{"formula": "Mg3CdO4", "sg": "C2/m", "case": "on the lattice of Mg3ZnO4", "xc": "HSE06+BSE", "refractive index at 589 nm including excitonic effects": 1.891}